Crystal; Space group; System; Method; Remark; Result; observed
Zn16ReP7N24; P1, #1; -; r²SCANh; -; "calculated band gap with SOC 1.67 eV; ρ 5.82 g/cm³; energy relative to the most stable decomposition products 88 meV atom⁻¹"; -
Mg6TiO8; Fm-3m, #225; neutral vacant O site, O-rich; HSE06; -; ΔEf 6.63 eV; -
GdAl23ZrSi5O48; Pm, #6; -; r²SCAN; -; "ρ 3.87 g/cm³; energy relative to the most stable decomposition products 99 meV atom⁻¹; cohesive energy (E_coh) 6.43 eV per atom"; -
PdBe4Zn; Pmma, #51; -; r²SCAN; -; average volume per atom 9.8 Å³/atom; -
Ba3O(O2)2; I4mm, #107; -; r²SCAN; -; bulk modulus B 66 GPa; -
AlNbF8; P-1, #2; -; G0W0@r²SCAN; -; calculated QP gap at the G0W0 level 9.97 eV; -
VO2F(100) surface; Cc, #9; -; r²SCAN+rVV10; may be polar; surface energy 0.61 J/m²; -
3C-SiC; F-43m; -; r²SCAN, with faces that a learned potential relaxed and DFT didn't; -; 5 nm particle formation energy from slabs optimized with a machine learning potential rather than DFT -0.006 eV per atom; -
BeB2; P-3m1, #164; -; r²SCAN; -; "ρ 2.33 g/cm³; cohesive energy (E_coh) 5.31 eV per atom; density of states at the Fermi level 0.141 per eV per atom"; BeB2 (phase not stated): density 2.42 g/cm³ (pycnometry)
Li2Cu2Mg2PH4Cl9; P1, #1; -; r²SCAN; -; "ρ 2.24 g/cm³; energy relative to the most stable decomposition products 37 meV atom⁻¹; cohesive energy (E_coh) 3.18 eV per atom"; -
Nb3Au2TlC2(0001) surface; P3m1, #156; sites: 1; RPA, on RPBE's structures; -; adsorption energy of OH in the random phase approximation 0.38 eV; -
Fr2Sr2Ta3O10; I4/mmm, #139; -; r²SCAN+rVV10; -; "ρ 8.33 g/cm³; energy relative to the most stable decomposition products 3 meV atom⁻¹; density of states at the Fermi level 0.15 per eV per atom"; -